DFT results

crystal	space group	method	compression modulus [GPa]
orthorhombic Ta$_{2}$SnTe$_{4}$ (tantalum tin telluride)	Imm2	PET-OMat-S (machine-learned potential)	35
tetragonal intermetallic Fe$_{5}$Co$_{3}$	I4/mmm	EAM (force field)	184
monoclinic PbCuF$_{4}$ (lead copper fluoride)	C2/m	GGA-PBEsol	48
rhombohedral Rh$_{4}$NiSi$_{2}$ (rhodium nickel silicide)	R$\bar{3}$m	GGA-PBEsol	240